Task: estimate the ωB97M-V//r2SCAN+rVV10 result for the reaction Al(HCOO)3* → Al vacancy + Al(HCOO)3(g) at a top Al atom (originally bonded to 5 F) on amorphous AlF3 (1.39 nm² cell) (remark: not checked against measurements; one site of one small amorphous model).
Answer: desorption energy of the etch product 4.36 eV

Task: estimate the ωB97M-V/SMD//B3LYP-D4 result for Si-Si bond cleavage in Si(OH)F2-SiH3 (a cluster model of silicon) by HF in aqueous solution (3 extra explicit H2O, [etchant] = 1 M, associative pathway) (remark: this method missed its lab check).
Answer: gas-phase electronic part of the Gibbs energy barrier at 25 °C 84.2 kJ/mol, continuum solvation part of the Gibbs energy barrier at 25 °C -41.6 kJ/mol, zero-point part of the Gibbs energy barrier at 25 °C 5.0 kJ/mol, thermal enthalpy part of the Gibbs energy barrier at 25 °C 0.8 kJ/mol and entropic (-TΔS) part of the Gibbs energy barrier at 25 °C 48.0 kJ/mol